Calculated properties

Compound & System & Method & Remark & Result \\
\hline
a-InGaZnO$_{4}$ at a low density of 5.53 g/cm³ & O atom (bonded to 2 Ga and 1 Zn; 2.95 Å from the defect) at an O vacancy (charge +2; the missing O was bonded to 3 In and 1 Ga; nearest metals Ga at 2.1 Å, In at 2.4 Å, In at 2.4 Å, In at 2.6 Å and In at 3.1 Å) & HSE06 on r²SCAN geometries & such values missed their lab check; a learned potential made the glass & ¹⁷O quadrupole coupling C_Q (eQV_zz/h) 4.96 MHz \\
a-InGaZnO (In:Ga:Zn = 3:1:2) & O atom (bonded to 1 Ga and 3 Zn; 3.35 Å from the defect) at an O vacancy holding two H (charge 0; as two H on metals; the missing O was bonded to 2 In and 1 Ga; nearest metals Ga at 1.8 Å, In at 2.1 Å, In at 2.4 Å, Ga at 3.4 Å and Zn at 3.5 Å) & LAK on r²SCAN geometries & such values missed their lab check; a learned potential made the glass & ¹⁷O quadrupole coupling C_Q (eQV_zz/h) 0.70 MHz \\
a-InGaZnO (In:Ga:Zn = 10:1:1) & O atom (bonded to 2 In and 1 Ga; 2.84 Å from the defect) at an O vacancy holding one H (charge +1; as H on metal; the missing O was bonded to 2 In, 1 Ga and 1 Zn; nearest metals In at 2.1 Å, Zn at 2.2 Å, In at 2.2 Å, Ga at 2.4 Å and In at 3.6 Å) & r2SCAN & such values missed their lab check; a learned potential made the glass & ¹⁷O quadrupole coupling C_Q (eQV_zz/h) 5.41 MHz; electric field gradient asymmetry parameter 0.32 \\
amorphous In-Ga oxide (In:Ga = 1:5) & O atom (bonded to 3 Ga; 2.91 Å from the defect) at an O vacancy (charge +2; the missing O was bonded to 1 In and 2 Ga; nearest metals Ga at 2.0 Å, In at 2.4 Å, Ga at 2.5 Å, Ga at 3.4 Å and Ga at 3.7 Å) & HSE06 on r²SCAN geometries & such values missed their lab check; a learned potential made the glass; the structure isn't a minimum in HSE06; includes a lasting rearrangement of the glass & ¹⁷O quadrupole coupling C_Q (eQV_zz/h) 6.20 MHz \\
a-InGaZnO (In:Ga:Zn = 1:3:2) & O atom (bonded to 1 Ga and 3 Zn; 3.21 Å from the defect) at an O vacancy holding one H (charge +1; as H on metal; the missing O was bonded to 1 In, 1 Ga and 1 Zn; nearest metals Zn at 1.7 Å, Ga at 2.0 Å, In at 2.6 Å, Ga at 3.1 Å and Ga at 3.2 Å) & LAK on r²SCAN geometries & such values missed their lab check; a learned potential made the glass & ¹⁷O quadrupole coupling C_Q (eQV_zz/h) -2.67 MHz \\
non-crystalline In-Zn oxide of metal composition In:Zn = 1:3 & O atom (bonded to 4 Zn; 2.91 Å from the defect) at an O vacancy holding two H (charge +2; as one H on metal and a hydroxyl; the missing O was bonded to 3 In and 1 Zn; nearest metals Zn at 2.1 Å, In at 2.1 Å, In at 2.2 Å, In at 2.7 Å and Zn at 2.8 Å) & LAK on r²SCAN geometries & such values missed their lab check; a learned potential made the glass; the sign means little, as η is near 1 & ¹⁷O quadrupole coupling C_Q (eQV_zz/h) -2.34 MHz \\
amorphous In-Ga-Zn oxide (In:Ga:Zn = 4:2:3) & O atom (bonded to 2 In, 1 Ga and 1 Zn; 2.93 Å from the defect) at an O vacancy (charge +2; the missing O was bonded to 2 In, 1 Ga and 1 Zn; nearest metals Zn at 2.0 Å, In at 2.3 Å, In at 2.4 Å, Ga at 2.5 Å and Ga at 2.7 Å) & LAK on r²SCAN geometries & such values missed their lab check; a learned potential made the glass & ¹⁷O quadrupole coupling C_Q (eQV_zz/h) 2.81 MHz \\
non-crystalline In-Zn oxide of metal composition In:Zn = 2:1 & O atom (bonded to 4 In; 2.60 Å from the defect) at an O vacancy (charge +2; the missing O was bonded to 3 In and 1 Zn; nearest metals Zn at 1.9 Å, In at 2.3 Å, In at 2.6 Å, In at 2.7 Å and In at 3.2 Å) & LAK on r²SCAN geometries & such values missed their lab check; a learned potential made the glass & ¹⁷O quadrupole coupling C_Q (eQV_zz/h) 4.05 MHz \\